DFT results

Calculations on LaAg₃In₂ [C2/m] with r2SCAN yield an absorption cross section per unit volume of a small sphere in water from 400 to 700 nm of 17 μm²/μm³ and an absorption cross section per unit volume of a small sphere in water from 700 to 1350 nm of 4.3 μm²/μm³. With r2SCAN, we obtain for Cu₂AgAu₂Al₂ [C2/m] a worst-axis ρ0λ of 13.6 ×10⁻¹⁶ Ω m².